Within r2SCAN+SOC, hole carriers in Ba4 Hf3 O10 (No. 139) is found to have a Seebeck coefficient at 900 K (doping 1e+18 per cm³) of 865 μV/K, a Seebeck coefficient at 900 K (doping 1e+19 per cm³) of 666 μV/K, a Seebeck coefficient at 900 K (doping 1e+20 per cm³) of 468 μV/K and a Seebeck coefficient at 900 K (doping 1e+21 per cm³) of 270 μV/K.
Within r2SCAN+SOC, electron transport in Ba1 Cu1 F1 Se1 (No. 129) is found to have a Seebeck coefficient at 900 K (doping 1e+18 per cm³) of -556 μV/K, a Seebeck coefficient at 900 K (doping 1e+19 per cm³) of -360 μV/K and a Seebeck coefficient at 900 K (doping 1e+20 per cm³) of -177 μV/K.